According to SevenNet-l3i5 (machine-learned potential), RhPdNiAl in F-43m has a volume of 13.6 Å³ per atom.

According to r²SCAN, the point defect Pd_Y (8-fold site) in Mn5Si3-type Y₅Si₃ (Pd doping level: 10%) has a density of states within about 0.4 eV of the Fermi level of 0.558 states/eV per atom.

According to PBEsol, the (11-20) surface of W3MoC4 in P-6m2 (4.3 Å film) has a work function of 4.54 eV.

According to PBEsol, the (101̄0) surface plane of Sc₃As₂S in P3̄m1 (16.3 Å thick layer) has a density of states within about 0.2 eV of the Fermi level of 0.597 states/eV per atom.